Computed values

rev-vdW-DF2 predicts that the reaction Ru(C2H5)Cp(CO)2* + H* → Ru(C2H5)(CO)2* + CpH* on Ru(10-15) precovered with 11.8 H per nm² (surface cell area 1.69 nm²) (remark: this method missed its lab check on clean surfaces' barriers; only an estimate, as no saddle converged; it binds differently on the clean surface; the clean surface's cell may differ in width; the clean surface's value is doubtful) has a ΔEa,app (covered − clean), with gas-phase reference states of 2.70 eV.

optB88-vdW//rev-vdW-DF2 gives the reaction MoH2Cp2* → MoH2(cyclo[CCHCHCHCH])(Cp)* + H* on Mo(110) precovered with 11.4 O per nm² (surface cell area 1.75 nm²) (remark: the same calculation in rev-vdW-DF2 missed its lab check on clean surfaces' barriers; the layer has a lower arrangement that the search missed; the barrier may be far too high, as the path may not begin at the reactant's lowest pose; it binds differently on the clean surface) a ΔEa,app (covered − clean), with gas-phase reference states of 2.22 eV.